Simulation summary

Calculations on Heusler InZrNi2 (Fm-3m) with phonons alone in r²SCAN, at 300 K yield an electron mean free path at 300 K of 2.8 nm.
With phonons alone in PBEsol, at 300 K, we obtain for YSbTe (I4/mmm) an electron mean free path at 300 K of 13.6 nm.
Calculations on LaAuAl3 (I4mm) with phonons alone in PBEsol, at 300 K yield an electron mean free path at 300 K of 16.6 nm.
Calculations on D022 Al3Ta with phonons alone in PBEsol, at 300 K yield an electron mean free path at 300 K of 30.8 nm.
With phonons alone in PBEsol, at 300 K, we obtain for rhombohedral InTi4C3 (R-3m) an electron mean free path at 300 K of 13.7 nm.
Calculations on tetragonal In4K (I4/mmm) with phonons alone in PBEsol, at 300 K yield an electron mean free path at 300 K of 10.8 nm.
Calculations on rock-salt YP (Fm-3m) with phonons alone in PBEsol, at 300 K yield an electron mean free path at 300 K of 29.4 nm.
Calculations on hexagonal CuBaP (P6_3/mmc) with phonons alone in PBEsol, at 300 K yield an electron mean free path at 300 K of 12.1 nm.
With phonons alone in PBEsol, at 300 K, we obtain for rhombohedral YLaS2 (R-3m) an electron mean free path at 300 K of 8.0 nm.
Calculations on tetragonal HfGeS (P4/nmm) with phonons alone in r²SCAN, at 300 K yield an electron mean free path at 300 K of 19.1 nm.
With phonons alone in PBEsol, at 300 K, we obtain for rhombohedral Pd3Li2Na (R3m) an electron mean free path at 300 K of 26.6 nm.
With phonons alone in r²SCAN, at 300 K, we obtain for LaPtSb (P63mc) an electron mean free path at 300 K of 11.7 nm.